{"formula": "BaY2MnO5", "sg": "Immm", "xc": "LDA+U", "magnetic moment [μB/atom]": 0.54}
{"formula": "Nb2TaCN2", "sg": "Immm", "xc": "PET-OMAD-S (machine-learned potential)", "volume [Å³/atom]": 10.7}
{"formula": "In9Co2K", "sg": "P6/mmm", "case": "+3% biaxial strain in the (10-10) plane, other dimensions held", "xc": "AM05", "density of states within about 0.4 eV of the Fermi level [states/eV per atom]": 0.419}
{"formula": "WTiLi2O6", "sg": "R3", "xc": "HSE", "calculated band gap [eV]": 4.21}
{"formula": "AlGaSc3N5", "sg": "I4mm", "case": "+1.5% biaxial strain in the (001) plane", "xc": "r²SCAN", "calculated band gap [eV]": 0.77}
{"formula": "Ge2STe", "sg": "Cm", "case": "-1.5% biaxial strain in the (100) plane", "xc": "PW91", "volume [Å³/atom]": 24.3}
{"formula": "GaAuSSe", "sg": "R3m", "xc": "PBE+D3(BJ)", "volume [Å³/atom]": 23.4}
{"formula": "Mg2Cd2S3Se", "sg": "P3m1", "xc": "GGA-PBEsol", "calculated smallest direct gap [eV]": 1.736}